Crystal, Space group, Case, Theory, Result
ErCsSiS₄(001) surface, P2₁2₁2₁, terminated by Cs over S, r2SCAN+rVV10, outward relaxation of surface Cs atoms relative to the slab center -0.18 Å
LaBO₃(101) surface, Pnma, "terminated by 2 O over La, from the bulk band edges", r2SCAN, electron affinity χ 0.63 eV
Au₂MgF₈(110) surface, C2/m, terminated by F over AuF, r2SCAN+rVV10, outward relaxation of surface F atoms relative to the slab center 0.42 Å
SnCd₂GeP₄, I4̄, "vanadium substitutional on Sn, in the growth that favours it most", r2SCAN with HSE06 band edges, ΔEf(q = +1) with the Fermi energy at the VBM 1.29 eV; ΔEf(q = 0) with the Fermi energy at the VBM 1.39 eV; ΔEf(q = -1) with the Fermi energy at the VBM 2.10 eV; ΔEf(q = -2) with the Fermi energy at the VBM 4.06 eV